Computed values

SOGGA gives CsRbO2Cl (Cm) a formation energy of -1.2 eV per atom.

HSE06 gives LiTaN₂ (I4̄2d) a lowest optical phonon at the zone centre (negative if imaginary) of 185.9 cm⁻¹.

r2SCAN+rVV10 gives LaNiRuSn₂ (I4̄m2) a volume of 21 Å³ per atom.

vdW-DF2 predicts that CaMg₂Ag₂ (I4/mmm) (+2% biaxial strain in the (100) plane) (remark: without LO-TO splitting) has a highest zone-center phonon of 254 cm⁻¹.

BEEF-vdW gives LaScCu2 (P4/mmm) (on the lattice of LaScZn2) (remark: without LO-TO splitting) a highest zone-center phonon of 163 cm⁻¹.

PBEsol gives Mg5Zr3 (I4/mmm) (remark: without LO-TO splitting) a highest zone-center phonon of 277 cm⁻¹.

SevenNet-l3i5 (machine-learned potential) predicts that diiron silicide (P3̄m1) (+0.5% biaxial strain in the (0001) plane) has an energy relative to the unstrained cell of 0.797 meV/atom and a mean in-plane stress, positive in tension of 2.372 GPa.

r²SCAN gives ZnAlSbS (R3m) (remark: doubtful: the gap is so narrow that the bands may be inverted) an electron effective mass of 0.16 electron masses.

r²SCAN gives Cu₂SiS₃ (Cmc2₁) (-2% biaxial strain in the (001) plane) a volume of 17 Å³ per atom.

SOGGA predicts that Ba₂IrAgC (P4/mmm) has a density of states within about 0.2 eV of the Fermi level of 0.450 states/eV per atom.

PBEsol predicts that NaScTe₂ (P6₃/mmc) (remark: without LO-TO splitting) has a highest zone-center phonon of 253 cm⁻¹.

SOGGA gives Bi₃SbS₄O₄ (Amm2) a volume of 18 Å³ per atom.

HSE06 gives wurtzite zinc monosulfide (P6₃mc) (+4.5% shear strain between [0001] and [11-20]) a calculated smallest direct gap of 3.232 eV. In experiments on unstrained ZnS (2H, P63mc), the band gap is 3.91 eV (2 K, gap at Gamma).

r2SCAN+D3(BJ) gives BaZrSi2O7 (C2) a lowest optical phonon at the zone centre (negative if imaginary) of 35.24 cm⁻¹, a mean electronic relative permittivity of 3.312 and a long-wavelength refractive index (mean over directions) of 1.820.

HSE06 predicts that CsGeSbI₆ (P312) (at 4 GPa) (remark: without LO-TO splitting) has a highest zone-center phonon of 181 cm⁻¹.

HSE06 gives Pb₇Se₂Te₅ (C2/m) a calculated band gap of 1.0 eV.